Calculations on the tetragonal Hf₅CN₄(110) surface (#87) (15.3 Å thick) with PBE yield a mean nearest-neighbour (NN) spacing of 2.206 angstrom, a film thickness measured between the outermost atomic centers of 14.24 angstrom and a closest atom–atom distance of 2.068 angstrom.

With r2SCAN, we obtain for the tetragonal Cu₂SrSb₂(100) surface (#129) (6.8 Å thick) a mean nearest-neighbour (NN) spacing of 2.752 angstrom, a film thickness measured between the outermost atomic centers of 4.949 angstrom and a closest atom–atom distance of 2.553 angstrom.

Calculations on the monoclinic ordered MgS₀.₆Se₀.₄(010) surface (#8) (6.1 Å thick) with PBEsol yield a mean nearest-neighbour (NN) spacing of 2.415 angstrom, a film thickness measured between the outermost atomic centers of 4.467 angstrom and a closest atom–atom distance of 2.363 angstrom.

With PBEsol, we obtain for the monoclinic ordered Mg₀.₂₅Zn₀.₇₅S₀.₇₅Se₀.₂₅(010) surface (#8) (3.9 Å thick) a mean nearest-neighbour (NN) spacing of 2.277 angstrom, a film thickness measured between the outermost atomic centers of 2.775 angstrom and a closest atom–atom distance of 2.236 angstrom.